DFT results

crystal	case	functional	clamped-ion elastic constant C33 [GPa]
wurtzite ZnO co-doped with Na (16.7% of cation sites) and Y (16.7% of cation sites)	zero pressure, one Zn32Na8Y8O48 SQS, single-domain state	r2SCAN+rVV10	256